Computed values

Nb2PdSi2 [Immm], -0.75% uniaxial strain along [100]; PBEsol+DMFT; calculated energy gap 0.00 eV
MnNiPdS6 [P312]; rVV10 (remark: not the ground state; doubtful: it relaxed to a cell whose proportions differ from the given one's by over 8%); net magnetic moment μ 0.31 μB/atom
Mo2Si [I4/mcm], shear strain of +5.4% between the [100] and [001] directions; PBEsol+DMFT; calculated energy gap 0.00 eV
Rh3W [P63/mmc]; MVS; density of states within about 0.2 eV of the Fermi energy 0.765 states/eV per atom
AlN3Sc2 [I4/mmm], (001) in-plane biaxial strain of +1%; r²SCAN; total energy per atom referenced to zero strain 2.494 meV atom⁻¹; mean in-plane normal stress in the tension-positive convention 3.985 GPa
zinc-blende InP, shear strain of +1.2% between the [110] and [001] directions; HSE06; calculated energy gap 1.35 eV [expt.: unstrained InP (cubic (-43m), F-43m): band gap 1.35 eV]
Sn [Pm-3n]; r²SCAN; density 7.079 g/cc; mean nearest-neighbour distance 3.121 angstrom; length of lattice vector a 6.062 angstrom; mean distance between the Sn site and its first-shell neighbors 3.493 angstrom [expt.: Sn (phase not stated): density 7.3 g/cm³ (293 K, higher of two allotrope values)]
InMgRh2 [Fm-3m]; TM; E_form -0.55 eV atom⁻¹
Fr2RbH3 [I4/mmm], -3% biaxial strain in the (100) plane, other dimensions held; r²SCAN; total energy per atom referenced to zero strain 4.798 meV atom⁻¹; mean in-plane normal stress in the tension-positive convention -0.849 GPa
ordered TiS0.25Se1.75 [P3m1]; rVV10; c33 43.43 GPa; c44 13.19 GPa; ν_VRH 0.251
ordered Al0.5In0.5Ni [P63/mmc]; OFR2; V/N 14.0 Å³/atom
CdMg2O3 [C2/c], keeping the Mg2ZnO3 lattice; r²SCAN; mean nearest-neighbour distance 2.030 angstrom; mean bond length between the Cd site and its 6 nearest neighbours 2.206 angstrom
CdHg2Se6Zn3 [Pmm2]; r²SCAN; softest optical mode frequency at q = 0 (negative if unstable) 18.35 cm⁻¹; direction-averaged lattice contribution to the thermal conductivity at 300 K 1.319 W/(m·K); average lattice thermal conductivity of the isotopically pure crystal at 300 K 1.337 W/(m·K)
Pb2Pt [Fm-3m], keeping the PtIn2 lattice; HSE06; softest optical mode frequency at q = 0 (negative if unstable) 129.5 cm⁻¹
Al9Ca2La [R-3m]; PBEsol (remark: without LO-TO splitting); top zone-centre optical mode 370 cm⁻¹
As2Os3 [P-3m1]; SevenNet-0 (machine-learned potential); E_form 0.33 eV atom⁻¹
CoTi2 [I4/mmm], under an applied pressure of 4 GPa; HISS; density of states within about 0.2 eV of the Fermi energy 0.474 states/eV per atom; spin polarization P close to the Fermi level 22.95 %; largest local magnetic moment (spin contribution) 1.670 Bohr magnetons
BeMgS4Zn2 [P-42m], (100) in-plane biaxial strain of -0.5%; MS1; calculated lowest direct bandgap 3.553 eV
Au2KPSe4 [I222], under an applied pressure of 1.5 GPa; HSE06; maximum first-shell bond length around phosphorus 2.225 angstrom; (V − V_0)/V_0 -8.821 %
CdO2Sr [P4/mmm]; r²SCAN; V/N 15.7 Å³/atom
MoNi2Pt [Pmm2]; r²SCAN; V/N 12.9 Å³/atom
Cl4CsIn2Tl [P2/m]; HSE06; calculated lowest direct bandgap 3.181 eV
Ca2CuO2Br [R-3m]; PBEsol (remark: doubtful); m_e* 1.03 m_e
CoCu3 [R-3m]; r²SCAN; calculated energy gap 0.00 eV